Calculated properties

[r2SCAN] RbLiY2O4 in P2/m: density = 4.60 g/cm³, energy above competing phases = 62 meV/atom, cohesive energy = 5.75 eV/atom
[PBE] Cu–0.39 at.% Zr alloy (30 nm grain size, Σ5(310) GBs): activation energy of the metal in the covered boundary = 1.36 eV, segregation energy = -1.80 eV